formula	system	functional	remark	result
the aqueous cleavage of the Si-Si bond of SiF3-SiH2SiH3 (a cluster model of silicon) by water	3 further explicit waters, in pure water, associative path	ωB97M-V/C-PCM//B3LYP-D4	this method missed its lab check	Gibbs energy change ΔG for forming the prereaction complex from the separated reactants at 25 °C 22.8 kJ/mol; free energy of TS1 (Si–O formation with H transfer) relative to the isolated reactants at 25 °C 52.6 kJ/mol; ΔG(INT) vs. separated reactants (adduct, 25 °C) 23.4 kJ/mol; G(TS2) − G(separated reactants) for Si–Si breaking with 3 H transfers at 25 °C 101.6 kJ/mol; ΔG of the product complex vs. separated reactants (25 °C) -78.4 kJ/mol
HF₂⁻-mediated Si–N bond breaking in the Si(NH₂)₃-NH₂ cluster model of silicon nitride in water	4 additional explicit H₂O, etchant at 1 mol L⁻¹, associative reaction path	ωB97M-V/SMD//B3LYP-D4	this method missed its lab check	Gibbs energy change ΔG for forming the prereaction complex from the separated reactants at 25 °C 10.0 kJ/mol; Gibbs free energy of the first transition state (Si-F bond formation) relative to the separated reactants at 25 °C 31.5 kJ/mol; ΔG(INT) vs. separated reactants (adduct, 25 °C) -25.0 kJ/mol; free energy of the second transition state (Si–N bond breaking) relative to the isolated reactants at 25 °C -1.1 kJ/mol; ΔG of the product complex vs. separated reactants (25 °C) -75.7 kJ/mol
reaction in water in which H₂O₂, acting with the F⁻ anion, oxidizes the Si–Ge bond of Si(GeH₃)₃-GeH₃ (a molecular model of SiGe)	3 more explicit waters, c(etchant) = 1 mol/L, etchant preassembled, oxidation in multiple steps	ωB97M-V/C-PCM//B3LYP-D4	this method missed its lab check	Gibbs energy change ΔG for forming the prereaction complex from the separated reactants at 25 °C 36.4 kJ/mol; free energy of TS1 with respect to the isolated reactants at 25 °C (Si–O formation with 2 H transfers) 78.8 kJ/mol; ΔG(INT) vs. separated reactants (adduct, 25 °C) 67.5 kJ/mol; free energy of the second transition state (formation of the Ge-O bond, cleavage of the Si-Ge and O-O bonds and hydrogen transfer) with respect to the isolated reactants at 25 °C 103.3 kJ/mol; ΔG of the product complex vs. separated reactants (25 °C) -368.0 kJ/mol
the aqueous cleavage of the Ti-O bond of Ti(OH)3-OTi(OH)3 (a cluster model of TiO2) by acid hydrolysis with H3O⁺	3 further explicit waters, etchant at 1 mol/L, hydrolysis	PBE0-D3(BJ)/SMD//B3LYP-D4	this method missed its lab check; includes the metal's uptake of water; the metal may hold too few waters; forms with a further bridge, which can be much lower, were left out	Gibbs energy change ΔG for forming the prereaction complex from the separated reactants at 25 °C -6.3 kJ/mol; Gibbs free energy of activation for Ti–O bond cleavage at 25 °C relative to the separated reactants 46.5 kJ/mol; ΔG of the product complex vs. separated reactants (25 °C) 23.4 kJ/mol
aqueous-phase HO₂⁻ oxidation of the Si-H bond, with SiH(NH₂)₂-H as a cluster model of hydrogen-rich nitride or polysilazane	3 more waters included explicitly, 1 mol dm⁻³ etchant, oxidation proceeds stepwise	PBE0-D3(BJ)/SMD//B3LYP-D4	this method missed its lab check	Gibbs energy change ΔG for forming the prereaction complex from the separated reactants at 25 °C 11.1 kJ/mol; free energy of TS1 (Si–O formation with H transfer) relative to the isolated reactants at 25 °C 35.8 kJ/mol; free-energy difference at 25 °C (first intermediate, an adduct, minus separated reactants) 16.8 kJ/mol; G(TS2) − G(separated reactants) for H transfer at 25 °C 21.6 kJ/mol; Gibbs free energy change from the separated reactants to the second intermediate, an adduct, at 25 °C -6.6 kJ/mol; Gibbs free energy of the third transition state (Si–O bond formation with 2 H transfers) relative to the separated reactants at 25 °C 56.3 kJ/mol
HF₂⁻-induced Ge–Ge cleavage of GeH₂(GeH₃)-GeH₃ in water (cluster model for Ge)	1 M etchant, no further explicit water, direct path not via an adduct	r2SCAN-D4/SMD//B3LYP-D4	this method missed its lab check; with so few waters the separated reactants lie too high, so the etchant seems too reactive	Gibbs energy change ΔG for forming the prereaction complex from the separated reactants at 25 °C 23.6 kJ/mol; G_rel of the first TS (Ge-F forming, Ge-Ge breaking) at 25 °C, referenced to the free reactants 129.1 kJ/mol; ΔG(INT) relative to isolated reactants (bond cleaved, new group on central atom, T = 25 °C) 121.9 kJ/mol; G(TS2) − G(separated reactants) for H transfer at 25 °C 121.4 kJ/mol; ΔG of the product complex vs. separated reactants (25 °C) 37.1 kJ/mol
Ti–O bond cleavage in TiF₃-OTi(OH)₃ (a cluster model of TiO₂) by HF together with H₃O⁺ in aqueous solution	microsolvated by 3 additional H2O, c(preassociated etchant) = 1 mol/L, entering ligand first adds to the metal center	LC-ωPBE-D3(BJ)/SMD//B3LYP-D4	this method missed its lab check; includes the metal's uptake of water; the metal may hold too few waters; forms with a further bridge, which can be much lower, were left out	Gibbs energy change ΔG for forming the prereaction complex from the separated reactants at 25 °C -49.1 kJ/mol; G(intermediate) − G(separated reactants) at 25 °C (bond intact, new non-aqua ligand on the metal) -74.4 kJ/mol; ΔG of the product complex vs. separated reactants (25 °C) -60.3 kJ/mol
the aqueous cleavage of the Ge-H bond of Ge(SiH3)3-H (a cluster model of SiGe) by acid hydrolysis with H3O⁺	3 further explicit waters, etchant at 1 mol/L, direct path with no adduct	LC-ωPBE-D3(BJ)/SMD//B3LYP-D4	this method missed its lab check	Gibbs energy change ΔG for forming the prereaction complex from the separated reactants at 25 °C 33.0 kJ/mol; ΔG(separated reactants → TS) at 25 °C for Ge–H rupture accompanied by Ge–O formation and H transfer 156.5 kJ/mol; ΔG of the product complex vs. separated reactants (25 °C) 48.6 kJ/mol
reaction of the HF₂⁻ anion with InF₂(H₂O)–NHIn(OH)₂(H₂O) (model compound for InN) that cleaves the In–N linkage in water	3 additional explicit waters, etchant concentration 1 mol/L, via initial coordination of the entering group to the metal	LC-ωPBE-D3(BJ)/SMD//B3LYP-D4	this method missed its lab check; includes the metal's uptake of water; the metal may hold too few waters; forms with a further bridge, which can be much lower, were left out	Gibbs energy change ΔG for forming the prereaction complex from the separated reactants at 25 °C -51.9 kJ/mol; ΔG(TS1) vs. separated reactants (In-F forms, In-O breaks, 25 °C) -20.9 kJ/mol; G(intermediate) − G(separated reactants) at 25 °C (bond intact, new non-aqua ligand on the metal) -64.3 kJ/mol; ΔG(separated reactants → TS2) for In–N bond cleavage with transfer of hydrogen at 25 °C 6.6 kJ/mol; ΔG of the product complex vs. separated reactants (25 °C) -79.1 kJ/mol
hydrolysis of the Ge-Ge bond in Ge(GeH₃)(OH)₂-GeH₃ (a cluster model of germanium) in aqueous solution	direct pathway with no adduct intermediate, in pure water, 6 extra water molecules treated explicitly	LC-ωPBE-D3(BJ)/SMD//B3LYP-D4	this method missed its lab check	Gibbs energy change ΔG for forming the prereaction complex from the separated reactants at 25 °C 8.5 kJ/mol; free-energy barrier from the infinitely separated reactants to the first TS at 25 °C (Ge–O bond formation, Ge–Ge bond rupture and H transfer) 141.8 kJ/mol; ΔG(INT) relative to isolated reactants (bond cleaved, new group on central atom, T = 25 °C) 138.0 kJ/mol; ΔG of the product complex vs. separated reactants (25 °C) 5.7 kJ/mol
aqueous cleavage of the Si-O bond of SiH2(SiH3)-OH (a cluster model of silicon) by OH⁻	3 additional explicit H₂O, etchant at 1 mol L⁻¹, associative reaction path	DLPNO-CCSD(T)/CBS//B3LYP-D4 plus ωB97M-V/SMD solvation	this method missed its lab check	Gibbs energy change ΔG for forming the prereaction complex from the separated reactants at 25 °C -12.0 kJ/mol; Gibbs free energy of the first transition state (Si-O bond formation) relative to the separated reactants at 25 °C 46.9 kJ/mol; ΔG(INT) vs. separated reactants (adduct, 25 °C) 17.3 kJ/mol; free energy of the second transition state (Si–O bond breaking) relative to the isolated reactants at 25 °C 40.7 kJ/mol; ΔG of the product complex vs. separated reactants (25 °C) -16.5 kJ/mol
the aqueous cleavage of the Si-N bond of Si(NH2)F2-NHSiH3 (a cluster model of silicon nitride) by two HF	3 further explicit waters, etchant at 1 mol/L, its parts already together, associative path	r2SCAN-D4/SMD//B3LYP-D4	this method missed its lab check	Gibbs energy change ΔG for forming the prereaction complex from the separated reactants at 25 °C 22.4 kJ/mol; Gibbs free energy of the first transition state (Si-F bond formation) relative to the separated reactants at 25 °C 28.8 kJ/mol; free-energy difference at 25 °C (first intermediate, an adduct, minus separated reactants) -41.1 kJ/mol; ΔG(TS2, Si–F formation + H transfer) vs. separated reactants at 25 °C -26.0 kJ/mol; Gibbs free energy change from the separated reactants to the second intermediate, an adduct, at 25 °C -55.9 kJ/mol; Gibbs free energy of the third intermediate (adduct) relative to the separated reactants at 25 °C -119.5 kJ/mol
aqueous cleavage of the Si-O bond of Si(CH3)(OH)2-OH (a cluster model of a low-k organosilicate) by OH⁻	3 additional explicit H₂O, etchant at 1 mol L⁻¹, associative reaction path	DLPNO-CCSD(T)/CBS//B3LYP-D4 plus ωB97M-V/SMD solvation	this method missed its lab check	Gibbs energy change ΔG for forming the prereaction complex from the separated reactants at 25 °C 1.3 kJ/mol; Gibbs free energy of the first transition state (Si-O bond formation) relative to the separated reactants at 25 °C 51.1 kJ/mol; ΔG(INT) vs. separated reactants (adduct, 25 °C) 35.9 kJ/mol; free energy of the second transition state (Si–O bond breaking) relative to the isolated reactants at 25 °C 52.3 kJ/mol; ΔG of the product complex vs. separated reactants (25 °C) 1.1 kJ/mol
the aqueous cleavage of the Ge-N bond of Ge(OH)3-NHGeH3 (a cluster model of germanium oxynitride) by water	3 further explicit waters, in pure water, associative path	ωB97M-V/SMD//B3LYP-D4	this method missed its lab check	Gibbs energy change ΔG for forming the prereaction complex from the separated reactants at 25 °C 12.4 kJ/mol; free energy of TS1 with respect to the isolated reactants at 25 °C (Ge–O formation with 2 H transfers) 54.0 kJ/mol; ΔG(INT) vs. separated reactants (adduct, 25 °C) -3.2 kJ/mol; free energy of the second transition state (Ge–N bond breaking) relative to the isolated reactants at 25 °C 14.1 kJ/mol; ΔG of the product complex vs. separated reactants (25 °C) 8.8 kJ/mol
the aqueous cleavage of the Si-N bond of Si(NHSiH3)F2-NHSiH3 (a cluster model of silicon nitride) by H2PO4⁻	3 further explicit waters, etchant at 1 mol/L, associative path	PBE0-D3(BJ)/SMD//B3LYP-D4	this method missed its lab check	Gibbs energy change ΔG for forming the prereaction complex from the separated reactants at 25 °C 12.6 kJ/mol; Gibbs free energy of the first transition state (Si-O bond formation) relative to the separated reactants at 25 °C 39.1 kJ/mol; free-energy difference at 25 °C (first intermediate, an adduct, minus separated reactants) 4.4 kJ/mol; free energy of the second transition state (2 hydrogen transfers) with respect to the isolated reactants at 25 °C 21.2 kJ/mol; Gibbs free energy change from the separated reactants to the second intermediate, an adduct, at 25 °C -3.7 kJ/mol; Gibbs free energy change from the isolated reactants to transition state 3 (silicon–nitrogen bond scission) at 25 °C 6.0 kJ/mol
the aqueous cleavage of the Si-O bond of Si(OH)2F-OSiH3 (a cluster model of SiO2) by F⁻	4 further explicit waters, etchant at 1 mol/L, associative path	ωB97M-V/C-PCM//B3LYP-D4	this method missed its lab check	Gibbs energy change ΔG for forming the prereaction complex from the separated reactants at 25 °C -4.0 kJ/mol; Gibbs free energy of the first transition state (Si-F bond formation) relative to the separated reactants at 25 °C 15.4 kJ/mol; ΔG(INT) vs. separated reactants (adduct, 25 °C) -7.3 kJ/mol; free energy of the second transition state (Si–O bond breaking) relative to the isolated reactants at 25 °C 50.9 kJ/mol; ΔG of the product complex vs. separated reactants (25 °C) 18.9 kJ/mol